Simulation summary

## TiV$_{2}$B$_{6}$ (P6/mmm)
GGA-PBE results
net magnetic moment: 0.00 μB/atom

## Gd$_{2}$NbPt$_{5}$Se (P4/nmm)
r2SCAN meta-GGA results
formation energy: -1.16 eV/atom